HSE06 + spin-orbit coupling run on AgIn3Sb2Te2 in P-4m2, electrons as charge carriers finished: maximum S²σ/τ at room temperature for abs(S) ≥ 100 μV/K = 0.66 ×10¹⁰ W/(m K² s), maximum S²σ/τ at 600 K for abs(S) ≥ 100 μV/K = 2.0 ×10¹⁰ W/(m K² s)
r²SCAN + spin-orbit coupling run on ordered Mg0.5Zn0.5Se in P3m1, electrons as charge carriers finished: maximum S²σ/τ at room temperature for abs(S) ≥ 100 μV/K = 1.5 ×10¹⁰ W/(m K² s), maximum S²σ/τ at 600 K for abs(S) ≥ 100 μV/K = 4.2 ×10¹⁰ W/(m K² s)
r²SCAN + spin-orbit coupling run on Cu2ZrTe2Se in C2/m, p-type carriers (remark: The undoped crystal's own electrons and holes change the coefficient by 10 μV/K or more up to 10¹⁸ per cm³ at 300 K, up to 10¹⁹ at 600 K and up to 10²⁰ at 900 K, and the second set's often at heavier doping and lower temperature too. Those values hang on the gap, and on giving electrons and holes the same relaxation time. r2SCAN usually makes a gap too narrow. HSE06 gives these bands a gap of 0.60 eV) finished: maximum S²σ/τ at room temperature = 4.1 ×10¹⁰ W/(m K² s), maximum S²σ/τ at 600 K = 10 ×10¹⁰ W/(m K² s), maximum S²σ/τ at 900 K = 20 ×10¹⁰ W/(m K² s)
HSE06 + spin-orbit coupling run on BaBe2(BO3)2 in Fddd, electrons as charge carriers finished: maximum S²σ/τ at room temperature for abs(S) ≥ 100 μV/K = 3.4 ×10¹⁰ W/(m K² s), maximum S²σ/τ at 600 K for abs(S) ≥ 100 μV/K = 21 ×10¹⁰ W/(m K² s)
r²SCAN + spin-orbit coupling run on Li2Sn(OH)6·2H2O in P21/c, electrons as charge carriers finished: maximum S²σ/τ at room temperature = 2.9 ×10¹⁰ W/(m K² s), maximum S²σ/τ at 600 K = 8.3 ×10¹⁰ W/(m K² s), maximum S²σ/τ at 900 K = 15 ×10¹⁰ W/(m K² s)
r²SCAN + spin-orbit coupling run on KNaThF6 in P-3, p-type carriers (remark: The holes are so heavy that they may hop rather than move in bands, which the calculation assumes) finished: maximum S²σ/τ at room temperature = 5.4 ×10¹⁰ W/(m K² s), maximum S²σ/τ at 600 K = 5.1 ×10¹⁰ W/(m K² s), maximum S²σ/τ at 900 K = 4.7 ×10¹⁰ W/(m K² s)
r²SCAN + spin-orbit coupling run on CaGaAlSe4 in P4/nbm, electrons finished: maximum S²σ/τ at room temperature for abs(S) ≥ 100 μV/K = 7.8 ×10¹⁰ W/(m K² s)
r²SCAN + spin-orbit coupling run on Li2SrSiO4 in P3121, electrons finished: maximum S²σ/τ at room temperature = 3.4 ×10¹⁰ W/(m K² s), maximum S²σ/τ at 600 K = 9.4 ×10¹⁰ W/(m K² s), maximum S²σ/τ at 900 K = 16 ×10¹⁰ W/(m K² s)
r²SCAN + spin-orbit coupling run on HgC4N2H4Cl2 in C2/m, electrons as charge carriers finished: maximum S²σ/τ at room temperature = 5.1 ×10¹⁰ W/(m K² s), maximum S²σ/τ at 600 K = 9.9 ×10¹⁰ W/(m K² s), maximum S²σ/τ at 900 K = 11 ×10¹⁰ W/(m K² s)
r²SCAN + spin-orbit coupling run on Sr2AuAs in Fm-3m, p-type carriers (remark: The undoped crystal's own electrons and holes change the coefficient by 10 μV/K or more up to 10¹⁸ per cm³ at 600 K and up to 10¹⁹ at 900 K, and the second set's often at heavier doping and lower temperature too. Those values hang on the gap, and on giving electrons and holes the same relaxation time. r2SCAN usually makes a gap too narrow. HSE06 gives these bands a gap of 0.72 eV) finished: maximum S²σ/τ at room temperature for abs(S) ≥ 100 μV/K = 15 ×10¹⁰ W/(m K² s)
HSE06 + spin-orbit coupling run on calcite-type GaBO3 in R-3c, p-type carriers finished: maximum S²σ/τ at room temperature = 52 ×10¹⁰ W/(m K² s), maximum S²σ/τ at 600 K = 73 ×10¹⁰ W/(m K² s), maximum S²σ/τ at 900 K = 77 ×10¹⁰ W/(m K² s)
r²SCAN + spin-orbit coupling run on ordered Rb0.5Li0.5Br in Cmcm, p-type carriers finished: maximum S²σ/τ at room temperature = 20 ×10¹⁰ W/(m K² s), maximum S²σ/τ at 600 K = 30 ×10¹⁰ W/(m K² s), maximum S²σ/τ at 900 K = 33 ×10¹⁰ W/(m K² s)
HSE06 + spin-orbit coupling run on cubic perovskite BaZrO3, electrons as charge carriers finished: maximum S²σ/τ at room temperature = 12 ×10¹⁰ W/(m K² s), maximum S²σ/τ at 600 K = 39 ×10¹⁰ W/(m K² s), maximum S²σ/τ at 900 K = 74 ×10¹⁰ W/(m K² s)
HSE06 + spin-orbit coupling run on ScAlO3 in R-3, p-type carriers finished: maximum S²σ/τ at room temperature = 32 ×10¹⁰ W/(m K² s), maximum S²σ/τ at 600 K = 42 ×10¹⁰ W/(m K² s), maximum S²σ/τ at 900 K = 45 ×10¹⁰ W/(m K² s)
HSE06 + spin-orbit coupling run on SrLaAuS3 in Cmcm, electrons as charge carriers finished: maximum S²σ/τ at room temperature = 6.3 ×10¹⁰ W/(m K² s), maximum S²σ/τ at 600 K = 18 ×10¹⁰ W/(m K² s), maximum S²σ/τ at 900 K = 31 ×10¹⁰ W/(m K² s)
r²SCAN + spin-orbit coupling run on CsC4O3N2H4I in P-1, p-type carriers finished: maximum S²σ/τ at room temperature = 6.8 ×10¹⁰ W/(m K² s), maximum S²σ/τ at 600 K = 7.1 ×10¹⁰ W/(m K² s), maximum S²σ/τ at 900 K = 6.8 ×10¹⁰ W/(m K² s)